Calculated properties

According to BEEF-vdW, orthorhombic HfZrNi2Au in Cmmm, #65 (-1% (001) biaxial strain) (remark: doubtful) has a DOS within ~0.2 eV of E_F of 0.654 states/eV per atom.

According to HSE12+SOC, Au2Cu3NiSn2 in Amm2 has a DOS within ~0.2 eV of E_F of 0.273 states/eV per atom.